Computed values

Crystal; Space group; Case; Functional; Remark; Result
Cu₄InSb; F-43m; Cd(Sb) center, 1/4 substitution; PBEsol; -; theoretical energy gap between occupied and unoccupied states 0.000 eV
MgTiN₂(10-10) surface; R-3m; thickness t = 4.3 Å; LDA; -; theoretical band-gap energy 0.00 eV
BaZrSiO₅; C2/c; neutral Hᵢ center, 32-atom cell, chemical potentials of the pure elements; HSE06; -; formation energy 2.65 eV
YIrBi; P31m; Sc(Y) center, 1/9 substitution; vdW-DF3-opt1; -; density of electronic states g(E) within roughly 0.4 eV on either side of the Fermi level 0.490 states/eV per atom
Y2Pd5Ag; I4/mmm; -; rev-vdW-DF2; -; density of electronic states g(E) within roughly 0.4 eV on either side of the Fermi level 0.186 states/eV per atom
EuCoGe₃(100) surface; I4mm; thickness t = 4.2 Å; HSE06; -; "density of electronic states g(E) within roughly 0.2 eV on either side of the Fermi level 0.391 states/eV per atom; maximum local spin moment 6.943 μ_B"
Nb3Bi; Pm-3n; Sn substituting for Bi, 1 in 8; BEEF-vdW; doubtful: it includes the strain energy of another functional's geometry; ΔE_sub -0.89 eV
Li₂BaMnV₂O₈; P-3; neutral vanadium-on-Li antisite defect, 42-atom cell, chemical potentials of the pure elements; r2SCAN+rVV10; doubtful: it includes the strain energy of another functional's geometry; formation energy 2.30 eV
IrB; P63/mmc; neutral Ir vacancy, 32-atom cell, Ir-rich; SevenNet-l3i5 (machine-learned potential); doubtful: it relaxed to a cell whose proportions differ from the given one's by over 8%; formation energy -0.82 eV
CV2; P-3m1; P substituting for C, 1 in 9; r2SCAN+rVV10; -; ΔE_sub 1.91 eV
delafossite CuInO₂; R-3m; Li(In) center, 1/7 substitution; PBEsol; -; ΔE_sub 1.09 eV
Ag₄SSe; P4mm; -; r2SCAN; -; "lattice parameter along the a axis 5.832 Å; lattice parameter c 4.153 Å"
InGa₄As₅; Cm; -; PET-OMat-S (machine-learned potential); -; volume per atom 24.9 A^3/atom
LaRuCoB₂; I-4m2; neutral Va(La) center, cell size N_atoms = 25; BLYP; -; density of electronic states g(E) within roughly 0.4 eV on either side of the Fermi level 0.505 states/eV per atom
Ba3Sc2Bi4; C2/m; (110) surface, 13.8 Å film; PBEsol; -; ionization potential (IP) 3.31 eV
MgSnIn4Se8; R3m; neutral In vacancy (6-fold site), 28-atom cell, from the pure elements; optB88-vdW; doubtful: it includes the strain energy of another functional's geometry; formation energy 1.40 eV